Calculated properties

Formula & Space group & Case & Theory & Remark & Result \\
\hline
chromium & No. 229 & (001)-plane biaxial strain: +0.5% & DFT (r2SCAN) & doubtful: two programs disagree under PBEsol & imaginary refractive index (589 nm) 4.140; imaginary refractive index (193 nm) 2.391 \\
SnTa₃ & No. 223 & - & r2SCAN-L & - & density of states N(E) averaged over approximately EF ± 0.2 eV 1.120 states/eV per atom \\
Ag₃Mn & No. 123 & applied [110]–[001] shear of +3.6% & DFT (PBEsol) & - & mean nearest-neighbour (NN) spacing 2.814 Å; shortest bond length from Mn to its first coordination sphere 2.814 Å; largest Mn–ligand distance in the first coordination shell 2.887 Å \\
C₁₄H₁₂CoN₂O₁₀ & No. 2 & at 4 GPa & PBEsol+DMFT & - & theoretical Eg 1.58 eV \\
ScGaGe & Cmcm & on the lattice of ScSiGe & hybrid DFT (HSE06) & - & theoretical Eg 0.00 eV \\
Zn6S2Te3Se & P1 & at 1 GPa & hybrid DFT (HSE06) & - & theoretical direct band gap 2.230 eV \\
AsLaNNi₂ & No. 63 & - & LDA (VWN) & - & density of states N(E) averaged over approximately EF ± 0.2 eV 0.707 states/eV per atom \\
AgAlCd₂Se₄ & No. 1 & ordered P1 structure with 54% unlike-atom pairs & AM05 & doubtful: it includes the strain energy of another functional's geometry & E − E(Cm ordering) 14.36 meV per atom \\
Ca₃MgN₂P₂Zn₂ & No. 6 & - & hybrid DFT (HSE06) & - & theoretical direct band gap 1.769 eV; median photon energy of the optical transitions 4.802 eV \\
chalcopyrite-type CuN₂P & - & under uniaxial strain of -2.4% in the [001] direction & hybrid DFT (HSE06) & - & absorption edge at α = 10 μm⁻¹ 4.861 eV; reflectivity R(λ = 589 nm) 14.63 %; refractive index at 589 nm 2.239; imaginary refractive index (589 nm) 0.000; refractive index at 193 nm 2.586; imaginary refractive index (193 nm) 0.764 \\
CoMn₂Si₃ & No. 65 & - & PBEsol+DMFT & not the ground state & maximum long-time d-shell magnetic moment in the paramagnetic phase 1.236 Bohr magnetons; maximum equal-time d-shell moment 2.181 Bohr magnetons; quasiparticle mass renormalization 2.517 \\
N₆Sb₄Se & No. 58 & - & hybrid DFT (HSE06) & - & θD^el 244.1 K \\
FeGe₂MnY & No. 119 & (001)-plane biaxial strain: +1.5% & DFT (r2SCAN) & doubtful & cell volume per atom 17.6 Å^3/atom \\
OsRh₈Ru & No. 10 & (100)-plane biaxial strain: -1% & DFT (r2SCAN) & - & E_strain 5.649 meV per atom; avg. in-plane stress (+ = tension) -6.816 GPa \\
Cs₃FS & No. 221 & - & GW (G₀W₀@r2SCAN) & - & theoretical Eg 3.80 eV \\
Lu2NbVO8 & C2 & - & DFT (PBEsol) & - & absorption edge at α = 10 μm⁻¹ 3.139 eV; reflectivity R(λ = 589 nm) 19.78 %; refractive index at 589 nm 2.602; imaginary refractive index (589 nm) 0.000; refractive index at 193 nm 2.350 \\